DFT results

amorphous indium gallium zinc oxide with an atomic ratio of In:Ga:Zn = 1:3:6, In atom (with a share of the trapped electrons; neighbours O at 2.09, 2.13, 2.31 and 2.32 Å; nearest metal Zn at 2.60 Å; 4.65 Å from the defect) at interstitial H (charge -1; as a hydroxyl; nearest metals Zn at 2.4 Å, Zn at 2.5 Å, Zn at 2.6 Å, Ga at 2.6 Å and Zn at 3.0 Å) | LAK ΔSCF on r²SCAN geometries (remark: not checked against measurements; a learned potential made the glass; metals trap two of the electrons, and in HSE06 such forms are almost never as stable as charge +1; includes a lasting rearrangement of the glass; without the cell's charged background, about 0.2 eV higher per unit of positive charge) | In 3d core-level shift (CLS) from the mean In binding energy in the pristine film -0.71 eV
amorphous HfO₂ surface with an OH density of 6.7 nm⁻², reaction O-H* + Hf(NMe2)4 → O-Hf(NMe2)3* + HNMe2 (Hf(NMe2)4 = tetrakis(dimethylamido)hafnium) at a full inhibitor layer of methanesulfonic acid (bound by MeSO3H + OH* → CH3SO3* + H2O; 4.2 per nm²), in-plane cell area 1.19 nm², pressure of the gas 10 Pa | transition-state theory on optB88-vdW//r²SCAN+rVV10 (remark: not checked against measurements; a surface atom is drawn up, over an unknown barrier; from a constrained structure, not a true saddle; one patch of a glass that a learned potential made; other bonds change too; the top may be a constrained point on the way into the layer; with estimated vibrations) | log10 of the reverse rate constant in s⁻¹ at 250 °C -2.5
low-density amorphous structure of InGaZnO₄ at 4.75 grams per cubic centimetre, O atom (bonded to 3 In and 1 Ga; 2.75 Å from the defect) at an O vacancy holding one H (charge +1; as H on metal; the missing O was bonded to 3 In; nearest metals In at 2.0 Å, In at 2.2 Å, In at 2.3 Å, Ga at 3.2 Å and Zn at 3.6 Å) | LAK on r²SCAN geometries (remark: such values missed their lab check; a learned potential made the glass) | C_Q (e²qQ/h) of ¹⁷O -0.55 MHz
amorphous In-Ga-Zn oxide (In:Ga:Zn = 2:2:1), In atom (bonded to 6 O at 2.15 to 2.36 Å), defect-free, quenched sample 7 | r2SCAN meta-GGA (remark: such values missed their lab check, which had only other elements; a learned potential made the glass) | ¹¹⁵In NMR quadrupolar coupling parameter C_Q 101 MHz | quadrupole asymmetry parameter η 0.63
clean Mo(110) surface, surface Mo atom (bonded to 10 Mo, and to N of the adsorbate; 0.1 Å above the adsorbate-free surface's top heavy atom; one of 3 alike) beside the adsorbed product of the step NH2* → NH* + H* (earlier: NH2 is adsorbed alone), adsorption density 0.89 nm⁻² | PBEsol ΔSCF on r²SCAN+rVV10 geometries (remark: the product may have lower forms) | molybdenum 3d5/2 electron binding energy below the Fermi level after calibration against a single experimental peak 227.88 eV | Mo 3d5/2 binding energy shift relative to the substrate peak -0.02 eV
theta-Al2O3 (C2/m), interstitial W, in the lowest form on its migration path | HSE06 hybrid DFT (remark: a rival form or path lies close; the supercell may bias an open shell's anisotropy; not checked against measurements) | minimum principal component of the elastic dipole tensor, charge state +2, Fermi level at the valence band maximum (positive for expansion) 19.3 eV | intermediate principal value of the elastic dipole tensor (positive = expansive) for charge state +2, Fermi level at the VBM 28.7 eV | largest principal value of the elastic dipole tensor in charge state +2 with the Fermi level at the VBM (positive for lattice expansion) 34.2 eV
Y atom dissolved interstitially in amorphous WN, atom relaxed after insertion at the largest voids, unweighted mean over sites | r2SCAN meta-GGA (remark: not checked against measurements; a learned potential made the glass; the glass settled further at some sites) | solution energy with bulk yttrium as the reference state -2.83 eV
intermediate of the gas-phase protolysis Ru(EtCp)(dmpd) + HI → Ru(EtCp)I + Hdmpd, singlet, whose only reacting bonds are the old Ru-C and the new H-C; Hdmpd: 2,4-dimethyl-1,3-pentadiene, dmpd: 2,4-dimethylpentadienyl | ωB97M-V//ωB97X-D3(BJ) (remark: not checked against measurements) | 298 K enthalpy referenced to the isolated reactants -8.3 kJ mol⁻¹